Computed values

Q: What does HSE06 hybrid DFT give for Fe6NiGaN2 (space group Fm-3m) (remark: doubtful: the cells may be in different spin or electronic states, so their differences needn't come from the stated change)?
A: The DOS within ~0.4 eV of EF is 0.272 states/eV per atom, the spin polarisation near the Fermi level is -41.09 % and the largest local magnetic moment (spin contribution) is 2.621 μ_B.

Task: estimate the SevenNet-0 (machine-learned potential) result for the neutral point defect V_Li (site 2 of 3) in Li2US3 (space group C2/m) (36-atom cell, μi = μi(pure element)).
Answer: formation energy 1.68 eV

Q: What does DFT (PBEsol) give for the (1 0 0) YScGa surface (space group P4/nmm) (8.5 Å thick)?
A: The surface energy γ is 1.25 J m-2.

Q: What does HSEsol give for the (0 0 1) BeP2 surface (space group P2_1/c) (3.4 Å thick)?
A: The ionisation energy is 5.88 eV.

Task: estimate the PET-MAD-S 1.6 (machine-learned potential) result for SrLu2F8 (space group C2/m).
Answer: Debye temperature from elastic constants 320.0 K

Task: estimate the r²SCAN+D3(BJ) result for the neutral point defect H_i in K3Cu2O4 (space group Cmcm) (36-atom supercell).
Answer: total spin magnetic moment of the cell 3 μ_B and largest local magnetic moment (spin contribution) 0.571 μ_B

Task: estimate the DFT (PBEsol) result for the (1 0 1) SmCo2Si2 surface (space group I4/mmm) (3.6 Å thick).
Answer: surface energy γ 2.15 J m-2

Task: estimate the DFT (PBEsol) result for the (11-20) HfN surface (space group P6_3/mmc) (6.3 Å thick).
Answer: calculated band-gap energy 0.00 eV
As measured, bulk HfN (Fm-3m) has a band gap of 0 eV (a metal, no gap).

Q: What does r2SCAN meta-GGA give for LaRh4In6 (space group I-42m)?
A: The DOS within ~0.4 eV of EF is 0.543 states/eV per atom.

Task: estimate the HSE06 hybrid DFT result for CoPt4Ni4 (space group I4/mmm).
Answer: DOS within ~0.4 eV of EF 0.420 states/eV per atom, spin polarisation near the Fermi level -28.19 % and largest local magnetic moment (spin contribution) 2.353 μ_B

Q: What does r²SCAN+D3(BJ) give for Bi substituting for Se (next to 3 Hf) in HfZrSe2Te2 (space group P-3m1) (1 in 16)?
A: The energy of substitution is 2.79 eV.

Q: What does SG4 give for the (1 1 0) Pb7S5Se2 surface (space group P-1) (8.2 Å thick)?
A: The ionisation energy is 4.59 eV.

Task: estimate the HSE06 hybrid DFT result for the point defect Co_Fe in WFe4Zn (space group F-43m) (1/16 substitution) (remark: doubtful: it includes the strain energy of another functional's geometry).
Answer: energy of substitution -0.60 eV

Task: estimate the MACE-MPA-0 (machine-learned potential) result for a neutral Ca-on-Sc antisite (site 1 of 2) in CaSc4Se5 (space group C2/m) (30-atom cell, from the pure elements).
Answer: formation energy -0.64 eV

Q: What does HSE06 hybrid DFT give for the (0 1 0) MgCd2O3 surface (space group Cc) (10.4 Å thick)?
A: The ionisation energy is 6.39 eV.

Task: estimate the DFT (PBEsol) result for the neutral point defect V_Fe in LaFeCoB2 (space group I-4m2) (25-atom supercell).
Answer: DOS within ~0.4 eV of EF 0.620 states/eV per atom